Ba2HFI2 (space group P-4m2) by vdW-DF2 (remark: without LO-TO splitting) -> ω_max(Γ) 755 cm-1
tetragonal Ta2AuSi (space group P4/mmm) by HSEsol (remark: without LO-TO splitting) -> ω_max(Γ) 404 cm-1
trigonal NbWSSe3 (space group P3m1) by r2SCAN+D3(BJ) (remark: without LO-TO splitting) -> ω_max(Γ) 404 cm-1
orthorhombic GeS2 (space group Fdd2) by PET-OMAD-S (machine-learned potential) (remark: without LO-TO splitting) -> ω_max(Γ) 423 cm-1
rhombohedral LiInO2 (space group R-3m) by PBEsol (remark: without LO-TO splitting) -> ω_max(Γ) 486 cm-1
cubic RbTaF6 (space group Fm-3m), -1% uniaxial strain along [001] by PBEsol (remark: without LO-TO splitting) -> ω_max(Γ) 682 cm-1
tetragonal ordered Hf0.5Ti0.5PdCuAl (space group P-4m2) by PBEsol (remark: without LO-TO splitting) -> ω_max(Γ) 296 cm-1
monoclinic Ba3SrCa2S6 (space group Cm) by PBEsol (remark: without LO-TO splitting) -> ω_max(Γ) 275 cm-1